Computed values

Within r2SCAN+rVV10 with HSE06 band edges, a S antisite on the Sb site (S_Sb) in ordered Sb2Se1.5S1.5 in Pmc21 (crystallographic site 2b, atomic coordinates (0.5, 0.21, 0.62)) (remark: further charges may be stable) is found to have a (+1/-1) transition level above the valence band of 0.70 eV and a (+1/-1) transition level below the conduction band of 0.80 eV. P on Si's site in Cu2ZnSiS4 in Pmn21 was studied in HSE06 hybrid DFT, where its (+1/0) donor level above the valence band equals 1.62 eV, its (+1/0) donor level below the conduction band equals 1.04 eV, its (0/-1) acceptor level above the valence band equals 1.69 eV and its (0/-1) acceptor level below the conduction band equals 0.98 eV. Interstitial Bi in LaBi3Se6 in P21/m was studied in r2SCAN+rVV10 with HSE06 band edges (remark: further charges may be stable), where its (+3/+2) triple donor level above the valence band equals 0.93 eV, its (+3/+2) triple donor level below the conduction band equals 0.65 eV, its (+2/+1) double donor level above the valence band equals 0.96 eV, its (+2/+1) double donor level below the conduction band equals 0.61 eV, its (+1/0) donor level above the valence band equals 1.57 eV and its (+1/0) donor level below the conduction band equals 0.00 eV. The Si vacancy (V_Si) in HP2-SiS2 (site multiplicity 4, Wyckoff letter e, coordinates 0.06 0.14 0.34) was studied in r2SCAN with HSE06 band edges, where its (+2/+1) double donor level above the valence band equals 0.70 eV, its (+2/+1) double donor level below the conduction band equals 3.17 eV, its (+1/0) donor level above the valence band equals 1.00 eV, its (+1/0) donor level below the conduction band equals 2.86 eV, its (0/-2) transition level above the valence band equals 2.75 eV and its (0/-2) transition level below the conduction band equals 1.12 eV. Within r2SCAN with HSE06 band edges, a Mg-for-Ga substitution (Mg_Ga) in Ga27As26N in P1 (Wyckoff site 1a, x = 0.7, y = 0.38, z = 0.38) is found to have a (0/-1) acceptor level above the valence band of 0.02 eV and a (0/-1) acceptor level below the conduction band of 1.04 eV. Within r2SCAN with HSE06 band edges, F on O's site in AlV3O9 in C2/c (site 8f at 0.17 0.04 0.85) (remark: further charges may be stable) is found to have a (+1/0) donor level above the valence band of 2.78 eV and a (+1/0) donor level below the conduction band of 1.12 eV. Within HSE06 hybrid DFT, the Sc vacancy (V_Sc) in In3Sc2YSe6 in C2/m is found to have a (0/-1) acceptor level above the valence band of 0.00 eV, a (0/-1) acceptor level below the conduction band of 0.73 eV, a (-1/-2) double acceptor level above the valence band of 0.00 eV, a (-1/-2) double acceptor level below the conduction band of 0.73 eV, a (-2/-3) triple acceptor level above the valence band of 0.02 eV and a (-2/-3) triple acceptor level below the conduction band of 0.71 eV. Within HSE06 hybrid DFT, a N-for-S substitution (N_S) in ZnCu2SiTe3S in Cm is found to have a (0/-1) acceptor level above the valence band of 0.03 eV and a (0/-1) acceptor level below the conduction band of 1.07 eV. A Sn-for-In substitution (Sn_In) in InAuS in P21/c was studied in HSE06 hybrid DFT, where its (+1/0) donor level above the valence band equals 1.37 eV and its (+1/0) donor level below the conduction band equals 0.02 eV. Within r2SCAN with HSE06 band edges, a Zr-for-La substitution (Zr_La) in InLaSrO4 in Pca21 is found to have a (+1/-1) transition level above the valence band of 4.00 eV and a (+1/-1) transition level below the conduction band of 0.31 eV. Zn on Se's site in MgZn2Se3 in Cc (site 4a at 0.37 0.24 0.63) was studied in DD-RSH-CAM (remark: further charges may be stable), where its (+2/+1) double donor level above the valence band equals 2.10 eV, its (+2/+1) double donor level below the conduction band equals 1.41 eV, its (+1/0) donor level above the valence band equals 2.26 eV, its (+1/0) donor level below the conduction band equals 1.26 eV, its (0/-1) acceptor level above the valence band equals 3.06 eV and its (0/-1) acceptor level below the conduction band equals 0.46 eV. The Mg vacancy (V_Mg) in MgTe in F-43m was studied in r2SCAN+rVV10 with HSE06 band edges, where its (-1/-2) double acceptor level above the valence band equals 1.81 eV and its (-1/-2) double acceptor level below the conduction band equals 1.52 eV.